DFT results

1. NaAgAl2S4 [I-4], (001) plane strained biaxially by +1%: CHGNet 0.3.0 (machine-learned potential) lowest optical phonon at the zone centre (negative if imaginary) 44.08 cm⁻¹
2. MoSi2-type Au2Al, (001) plane strained biaxially by +0.5%: HSE06 lowest optical phonon at the zone centre (negative if imaginary) 87.30 cm⁻¹
3. ZnGa2SiAs4 [I-42m], (100) in-plane biaxial strain of +2%, no out-of-plane cell relaxation: PET-OMAD-S (machine-learned potential) lowest optical phonon at the zone centre (negative if imaginary) 77.29 cm⁻¹
4. AgIn3Sb2Te2 [P-4m2]: SevenNet-0 (machine-learned potential) lowest optical phonon at the zone centre (negative if imaginary) 30.11 cm⁻¹
5. Bi2O2Se [I4/mmm], at 10 gigapascals: PBEsol lowest optical phonon at the zone centre (negative if imaginary) 79.09 cm⁻¹
6. Mn2RuC6N6 [P-31m]: PBEsol (remark: not the ground state) lowest optical phonon at the zone centre (negative if imaginary) 118.3 cm⁻¹
7. GaAl2As3 [Imm2], at 4 gigapascals: r2SCAN lowest optical phonon at the zone centre (negative if imaginary) 84.93 cm⁻¹, mean lattice thermal conductivity at 300 K 52.62 W/(m K), mean lattice thermal conductivity at 300 K with a single isotope of each element 53.31 W/(m K)
8. Ga3Al3P2Bi4 [P3m1]: PET-MAD-S 1.6 (machine-learned potential) lowest optical phonon at the zone centre (negative if imaginary) 24.76 cm⁻¹
9. beta-Sn [I41/amd], -1% strain applied along the [001] axis: PBEsol lowest optical phonon at the zone centre (negative if imaginary) 41.82 cm⁻¹
10. ScCu2Sn3 [P6/mmm]: LDA lowest optical phonon at the zone centre (negative if imaginary) -78.10 cm⁻¹
11. Ta2ZnGa3 [R-3m]: PBEsol lowest optical phonon at the zone centre (negative if imaginary) 47.12 cm⁻¹, resistivity from phonons at 300 K (in the basal plane) 16.34 μΩ cm, resistivity from phonons at 300 K (along c) 18.21 μΩ cm, electron-phonon coupling constant λ 0.255, electrons' mean free path at 300 K 11.77 nm
12. V2Ni2PtPd [Pmm2], (100) plane strained biaxially by -0.5%: PBEsol lowest optical phonon at the zone centre (negative if imaginary) 80.74 cm⁻¹